{"formula": "antimonselite (Sb2Se3)", "case": "Cl_i center", "xc": "HSE06", "remark": "the guest may have taken a host atom's site", "distance from the Cl atom to its nearest neighbour, Sb (charge +3) [Å]": 2.54, "distance from the Cl atom to its nearest neighbour, Sb (charge +1) [Å]": 2.56}